compound	case	functional	remark	result
C2H4 adsorbed on the Co/Si termination of CoSi2(110)	-	r2SCAN+rVV10//rev-vdW-DF2	the same calculation in rev-vdW-DF2 missed its lab check on binding energies	adsorption Gibbs free energy ΔG_ads(T, p) at T = 200 °C and p = 10 Pa, harmonic approximation -0.34 eV; adsorption Gibbs free energy ΔG_ads(T, p) at T = 300 °C and p = 10 Pa, harmonic approximation -0.08 eV; adsorption Gibbs free energy ΔG_ads(T, p) at T = 400 °C and p = 10 Pa, harmonic approximation 0.18 eV
TiN(100)-supported Al_5 cluster (bare support)	lowest total energy among the structures sampled, no cluster-surface reaction	RPBE	the same calculation in r2SCAN+rVV10 missed its lab check; a larger cell may hold a lower, longer shape	energy per atom to break the cluster up completely into isolated adatoms on the surface 0.57 eV; energy required to detach a single atom from the cluster onto the bare surface as an isolated adatom 0.46 eV; formation energy per atom with respect to bulk metal 0.49 eV; Eb = (E_slab + n E_atom − E_cluster/slab)/n 2.67 eV; energy to split into supported clusters of 3 and 2 atoms 0.72 eV
gas-phase dissociative ionization e⁻ + Mg(thd)2 → Mg(thd) + thd⁺ (rearranged) + 2 e⁻	thd: 2,2,6,6-tetramethyl-3,5-heptanedionato	B2GP-PLYP-D3(BJ)//ωB97X-D3(BJ)	not checked against measurements	minimum energy thermochemically required for the reaction at 0 K 11.60 eV
clean Ru(0001)	tricarbonyl(trimethylenemethane)ruthenium adsorbed, 1.01 nm² surface unit cell	rev-vdW-DF2//r2SCAN+rVV10	this method missed its lab check on desorption; the adsorbed molecule has a nearly broken bond	adsorption energy for molecular (undissociated) adsorption, negative if favorable -3.54 eV